We ran r2SCAN+U on TlU(AsO<sub>4</sub>)<sub>2</sub> [P-3m1] and found that its m<sub>e</sub>* in the ab plane is 1.7 m_0.
When Na<sub>2</sub>SrCdAs<sub>2</sub> [Pmc2<sub>1</sub>] is calculated with r2SCAN+rVV10, the mean Bader charge on sodium atoms is 0.81 e, the mean Bader charge on strontium atoms is 1.39 e, the mean Bader charge on cadmium atoms is 0.23 e and the mean Bader charge on arsenic atoms is -1.62 e.